According to r2SCAN, CrAgRbO4 in #159 has an energy of formation of -1.64 eV per atom.
At the r²SCAN+U level, NaTi2SbO6 in P4mm shows an energy of formation of -2.63 eV per atom.
According to r²SCAN+rVV10, AcZn2Ge2 in I4/mmm has an energy of formation of -0.49 eV per atom.
At the r2SCAN level, Co3Fe2Sc in #160 shows an energy of formation of -0.15 eV per atom.
According to r²SCAN+rVV10, HfCuNaSe3 in #63 has an energy of formation of -1.21 eV per atom.
According to r2SCAN, Co7Hf2 in #12 (NM calculation) has an energy of formation of 0.03 eV per atom.
According to PBE, Mn2Gd2I in #194 has an energy of formation of -0.39 eV per atom.
At the PBE level, Rb2Cu2TiS4 in P42/mcm shows an energy of formation of -1.07 eV per atom.
According to r2SCAN, Au2MgO4 in #14 (NM calculation) has an energy of formation of -0.97 eV per atom.
According to r2SCAN, K3MnCO3As in #4 has an energy of formation of -1.46 eV per atom.
At the r²SCAN+rVV10 level, LaSbTe in P4/nmm shows an energy of formation of -1.48 eV per atom.
According to r²SCAN+U, MnCs3I5 in #140 has an energy of formation of -1.51 eV per atom.